Compound, Space group, Case, experiment, Functional, Remark, Result
interstitial H in amorphous InGaZnO4 (cooled at 3 K/ps), -, "168-atom sample no. 7, Fermi level at the conduction band minimum, against ½H2", -, HSE06 (relaxed in HSE06), a learned potential made the glass; not checked against measurements, "lowest defect formation energy over all sites, charge state +1 -0.71 eV; formation energy at the most stable site in charge state -1 (hydride only at charge -1) 0.67 eV; minimum formation energy across sites in the -1 charge state (O–H configuration with two electrons trapped nearby) 0.13 eV"
Si, Fd-3m, "cleavage on the (211) plane, a cut that shares one atomic plane's atoms between the two sides", -, r²SCAN, "not checked against measurements; this cut was chosen for its relaxed work, and a flat one may break fewer bonds", "rigid W_sep (both faces together, unrelaxed) 4.21 J/m2; theoretical cohesive strength for rigid-block separation 25.6 GPa; separation δ at maximum traction 0.69 Å; unrelaxed cleavage energy per broken bond 2.38 eV"
free pair of neutral manganese and tantalum atoms, -, "lowest electronic state found, interaction energy divided by the bare nuclear Coulomb repulsion", -, scalar-relativistic r²SCAN, "not checked against measurements; lacks spin-orbit coupling, which matters here", φ(r = 1.6 Å) 2.61e-05; φ(r = 1.8 Å) -0.000114; φ(r = 2 Å) -0.000157
Mg₅Hg₃, "P6₃/mcm, no. 193", r2SCAN-relaxed structure, -, HSE06, -, "a-axis ρ₀λ figure of merit in the constant-mean-free-path approximation 18.1 ×10⁻¹⁶ Ω m²; ρ₀λ product along c (constant mean free path approximation) 15.0 ×10⁻¹⁶ Ω m²; ρλ (constant λ, from direction-averaged σ) 16.9 ×10⁻¹⁶ Ω m²"
"Mo(110), with half a layer of O in threefold hollows (2×1)", -, "surface Mo atom (bonded to O and 10 Mo, and to F of the adsorbate; 1.1 Å below the adsorbate-free surface's top heavy atom) beside intact adsorbed HfF4, coverage 0.89 per nm²", -, r²SCAN on r²SCAN+rVV10 geometries, -, Q_Bader of Mo (ground state) 0.47 e; atoms-in-molecules (AIM) charge on Mo with the core vacancy present and its charge counted 0.04 e
D022 Al₃Ta, -, -, "formation enthalpy -95.3 kJ/mol (298 K, Knudsen effusion mass spectrometry)", rev-vdW-DF2, -, ΔH_f -0.3 eV atom⁻¹
α-cristobalite SiO₂(101) with 4.9 Q³ silanols/nm², -, "Cl atom (in Cl3H2MoO2; bonded to Mo; one of 3 alike) of the adsorbed product of the step O-MoOCl3* + H2O → O-MoCl3(OH)2* (earlier: MoOCl4 binds at O-H and loses Cl as HCl), 0.61 nm⁻² coverage", -, r²SCAN ΔSCF on r²SCAN+rVV10 geometries, "its lab check passed, but had no case like this; the product may have lower forms", "E_B(Cl 2p3/2) (adsorbate-free surface E_vac = 0, calibrated to one experimental line) 204.74 eV"
3C-SiC (F-43m) with Ga on 1.56% of the Si sites (7.6×10²⁰ cm⁻³), -, "periodic array of neutral dopants, at the undoped r2SCAN lattice, no spin-orbit coupling", -, r²SCAN, the same calculation in HSE06 missed its lab check, "calculated bandgap shift of the undoped host with the same number of holes and a uniform compensating background 0.019 eV; optical effective mass of the undoped host with the same number of holes in a jellium background 0.690 m₀; unscreened plasma frequency ħω_p (undoped host, same hole density, compensating jellium) 1.23 eV"
"amorphous Si₃N₄ (NH₂: 4.3 nm⁻², NH: 4.3 nm⁻²)", -, "Ga atom (bonded to 3 C, and to N of the surface) of intact adsorbed GaEt3, 0.86 nm⁻² coverage", -, HSE06 ΔSCF on r²SCAN+rVV10 geometries, "not checked against measurements; one small patch, and a learned potential made the glass; the surface is metastable, as it has a lower form", core-level Ga 2p3/2 binding-energy shift (relative to Ga bonded to 3 C in gaseous GaEt3) -2.73 eV
gaseous YBr2, -, name: yttrium dibromide, -, ωB97X-D3(BJ), -, zero point energy (ZPE) 0.037 eV
"amorphous mixed oxide of indium, gallium and zinc in the atomic proportions 2:1:3", -, "Ga atom (bonded to 4 O; 3.20 Å from the defect) at an O vacancy holding one H (charge -1; as H on metal; the missing O was bonded to 2 In, 1 Ga and 1 Zn; nearest metals In at 2.1 Å, Zn at 2.1 Å, Ga at 2.1 Å, In at 2.2 Å and Zn at 3.3 Å)", -, r²SCAN, "such values missed their lab check; a learned potential made the glass; metals trap two of the electrons, and in HSE06 such forms are almost never as stable as charge +1; includes a lasting rearrangement of the glass; the sign means little, as η is near 1", ⁷¹Ga quadrupole coupling C_Q (eQV_zz/h) -8.8 MHz; EFG asymmetry parameter η 0.94
Mo₂N, "I4₁/amd, no. 141", "freestanding 0.4 nm (001) film, 6 atomic layers, 300 K, current along the less conductive in-plane <100> axis", -, r²SCAN, not checked against measurements, ballistic-limit G/W 1.88 G₀/nm; ballistic conductance normalised to cross-sectional area 0.368 ×10¹⁵ S/m²; Sharvin conductance per unit area relative to the bulk value 0.399; conductivity normalised by its bulk value at the same constant τ 0.249